orthorhombic Cs1 H2 P1 in No. 44 / evGW0@r2SCAN / computed direct band gap 4.344 eV
CsZnInBr4Cl2 in C2 / PBEsol / vt (polycrystal) 1.260 km/s / Debye temperature ΘD from the average sound velocity 129.5 K